compound & space group & functional & remark & highest optical phonon frequency at Γ [cm-1] \\
\hline
Sc$_{2}$InSbO$_{6}$ & R3, no. 146 & SevenNet-0 (machine-learned potential) & without LO-TO splitting & 628 \\